Simulation summary

| Compound | Symmetry | Functional | Electron effective mass [m_0] |
|---|---|---|---|
| CN2OS2 | No. 19 | SOGGA | 2.38 |
| Li4NI | P4/nmm | HSE06+D3(BJ) | 0.43 |